Computed values

orthorhombic Y4BS3 (Cmmm) by DFT-r2SCAN → density 4.58 g/cm³, energy above competing phases 8 meV/atom, cohesive energy 5.82 eV/atom, states at Fermi level 0.25 per eV per atom
spinel ZnGa2O4 (Fd-3m) by DFT-PBEsol → density 6.16 g/cm³, energy above competing phases -60 meV/atom [measured: density 6.1544 g/cm³]
orthorhombic potassium palladium sulfide (K2Pd3S4) (Fddd) by r²SCAN+rVV10 → density 4.27 g/cm³, energy above competing phases -13 meV/atom, cohesive energy 3.87 eV/atom
L21 GaHfCo2 by DFT-r2SCAN → density 11.14 g/cm³, energy above competing phases -72 meV/atom, cohesive energy 5.12 eV/atom, states at Fermi level 0.24 per eV per atom
orthorhombic intermetallic Ba4Au3Ga (Pmm2) by DFT-r2SCAN → density 7.35 g/cm³, energy above competing phases 39 meV/atom, cohesive energy 3.33 eV/atom, states at Fermi level 0.60 per eV per atom
Sr2Ta2O7 (Cmcm) by DFT-r2SCAN → density 6.99 g/cm³, energy above competing phases -11 meV/atom, cohesive energy 6.91 eV/atom
trigonal yttrium carbide (Y3C2) (P-3m1) by r²SCAN+rVV10 → density 4.60 g/cm³, energy above competing phases 13 meV/atom, cohesive energy 6.12 eV/atom, states at Fermi level 0.35 per eV per atom
Ba2Ag3In2 (Cmcm) by DFT-r2SCAN → density 6.80 g/cm³, energy above competing phases 47 meV/atom, cohesive energy 2.86 eV/atom, states at Fermi level 0.49 per eV per atom
cubic iron nickel germanide (FeNi6Ge) (Fm-3m) by DFT-r2SCAN → density 9.09 g/cm³, energy above competing phases 30 meV/atom, cohesive energy 4.72 eV/atom, states at Fermi level 0.62 per eV per atom
orthorhombic HgAgTeCl (Pbam) by r²SCAN+rVV10 → density 7.02 g/cm³, energy above competing phases 39 meV/atom, cohesive energy 2.35 eV/atom
orthorhombic nickel rhodium telluride (NiRh2Te2) (Ibam) by DFT-r2SCAN → density 9.93 g/cm³, energy above competing phases 32 meV/atom, cohesive energy 4.30 eV/atom, states at Fermi level 0.34 per eV per atom
tetragonal niobium nickel silicide (NbNiSi2) (P4/nmm) by DFT-r2SCAN → density 6.28 g/cm³, energy above competing phases 29 meV/atom, cohesive energy 5.69 eV/atom, states at Fermi level 0.34 per eV per atom
orthorhombic strontium metaborate (SrB2O4) (Pbcn) by DFT-r2SCAN → density 3.35 g/cm³, energy above competing phases -12 meV/atom, cohesive energy 6.54 eV/atom
rhombohedral intermetallic Pd3Ag5 (R-3m) by rev-vdW-DF2 → density 10.96 g/cm³, energy above competing phases 3 meV/atom, states at Fermi level 0.38 per eV per atom
monoclinic NiLi4Sb2O8 (P2_1/c) by r²SCAN+U → density 3.98 g/cm³, energy above competing phases 181 meV/atom
tetragonal cadmium tetraphosphide (CdP4) (P4_12_12) by r²SCAN+rVV10 → density 3.85 g/cm³, cohesive energy 3.23 eV/atom [measured: CdP4 (monoclinic, P21/c): density 3.9 g/cm³]
orthorhombic CaBr2·2H2O (Pbcn) by r²SCAN+rVV10 → density 2.73 g/cm³, energy above competing phases 8 meV/atom, cohesive energy 3.74 eV/atom
cubic intermetallic CdPb7 (Fm-3m) by DFT-r2SCAN → density 10.74 g/cm³, energy above competing phases 27 meV/atom, cohesive energy 2.57 eV/atom, states at Fermi level 0.40 per eV per atom
rhombohedral Yb2C3N6 (R-3c) by DFT-r2SCAN → density 4.56 g/cm³, energy above competing phases -36 meV/atom, cohesive energy 5.80 eV/atom
molybdenum (Mo) by DFT-r2SCAN → density 10.14 g/cm³, energy above competing phases -2 meV/atom, states at Fermi level 0.56 per eV per atom [measured: density 10.2 g/cm³ (cubic)]
orthorhombic iron cobalt boride (FeCoB) (Fmmm) by DFT-r2SCAN → density 7.87 g/cm³, energy above competing phases 45 meV/atom, cohesive energy 5.41 eV/atom, states at Fermi level 0.51 per eV per atom
tetragonal intermetallic LaHg2Bi (P4/mmm) by DFT-r2SCAN → density 10.94 g/cm³, energy above competing phases 51 meV/atom, cohesive energy 2.39 eV/atom, states at Fermi level 0.37 per eV per atom
orthorhombic Cu2SiSeS2 (Imm2) by DFT-r2SCAN → density 4.45 g/cm³, energy above competing phases 5 meV/atom, cohesive energy 3.97 eV/atom
ZrTa3C4 (Cmmm) by DFT-r2SCAN → density 12.29 g/cm³, energy above competing phases -1 meV/atom, cohesive energy 8.26 eV/atom, states at Fermi level 0.29 per eV per atom